Simulation summary

Al2Cs2Sb2S (C2/m) by PBEsol → conduction-band effective mass 0.26 m_0
K2Rb4OTe2 (I4/mmm) by MS0 → conduction-band effective mass 0.35 m_0
CdMg2BeTe4 (Cm) by r2SCAN → conduction-band effective mass 0.18 m_0
ZrAgRb2OF5 (I4mm) by AM05 → conduction-band effective mass 0.56 m_0
Au3Li2NaC6 (R32) by PBEsol → conduction-band effective mass 0.25 m_0
CaLiTeI (R3m) by mTASK (remark: doubtful) → conduction-band effective mass 2.11 m_0
Cd3HgS3Se (R3m) by BEEF-vdW (remark: doubtful: the gap is so narrow that the bands may be inverted) → conduction-band effective mass 0.05 m_0
Tl2AgRhH6 (P-3m1) by OFR2 → conduction-band effective mass 0.50 m_0
LiNa5TePo2 (Imm2) by optB86b-vdW → conduction-band effective mass 0.17 m_0
Zn3CdBe3Te7 (R3m) by PBEsol → conduction-band effective mass 0.14 m_0
K2TeO4 (I4/mmm) by r2SCAN → conduction-band effective mass 0.65 m_0
MgHgZn2Te4 (Cm) by BEEF-vdW → conduction-band effective mass 0.06 m_0
Sr4PbTe5 (I4/mmm) by optB88-vdW → conduction-band effective mass 0.18 m_0
K2CdSnS4 (I-42m) by PBEsol → conduction-band effective mass 0.31 m_0
SrBa3SbBr5 (Imm2) by r2SCAN → conduction-band effective mass 0.47 m_0
In2K2SiGe3O12 (P1) by HSE06 → conduction-band effective mass 0.37 m_0
SnGeSi2O8 (Cmm2) by HSE06 → conduction-band effective mass 0.34 m_0
Sc4SSeTe4 (Pm) by LDA (remark: doubtful) → conduction-band effective mass 0.45 m_0
Zn5Se2Te3 (I-4m2) by TM → conduction-band effective mass 0.11 m_0
Ra2NaO6Cl (Fm-3m) by LDA → conduction-band effective mass 0.41 m_0
SnCoCl4F2 (P-1) by HSEsol → conduction-band effective mass 0.61 m_0
AgBSe2 (I-42d) by TASK → conduction-band effective mass 0.24 m_0
TiHfSi2S8 (I-4m2) by r2SCAN (remark: doubtful) → conduction-band effective mass 1.91 m_0
AgBa2P (R3m) by r2SCAN → conduction-band effective mass 0.41 m_0
CsClF6 (R-3m) by r²SCAN+rVV10 (remark: doubtful) → conduction-band effective mass 2.18 m_0
LuNaTe2 (R-3m) by AM05 → conduction-band effective mass 0.40 m_0
Sn2TeS6 (P-31m) by LDA → conduction-band effective mass 0.43 m_0
ZnCa3RbPAs2 (Pmm2) by mBEEF → conduction-band effective mass 0.25 m_0
Ca2MgF6 (I4/mmm) by OFR2 → conduction-band effective mass 0.60 m_0
zirconium germanate (ZrGeO4) (C2/m) by PBEsol → conduction-band effective mass 0.58 m_0
Al2Ga2InN5 (R3m) by AM05 → conduction-band effective mass 0.19 m_0
Cd4SSe2Te (P-4m2) by PBEsol → conduction-band effective mass 0.05 m_0